compound  case  method  remark  reaction energy E_rxn, non-interacting separate adsorbates [eV]
conversion of adsorbed CHCHCCHCHCHCC and adsorbed oxygen into adsorbed CHCHCCCHCHCC and adsorbed OH on Rh(100)  -  RPBE//rev-vdW-DF2  not checked against measurements  -0.01
reaction AlH2(dmap)* → AlH(dmap)* + H* on Al/Cu-terminated η2-CuAl(001) (axes b < c < a)  dmap: 1-dimethylamino-2-propoxide  rev-vdW-DF2  this method puts whole depositions too far uphill  0.26
dissociation of adsorbed BH3 into adsorbed BH2 and H on B-precovered Ir(211) (3.7 B atoms per nm²)  in-plane cell area 1.09 nm²  r2SCAN+rVV10//rev-vdW-DF2  not checked against measurements; a bond is so stretched that an adsorbate may be little more than its pieces; an adsorbed state may be short-lived  0.34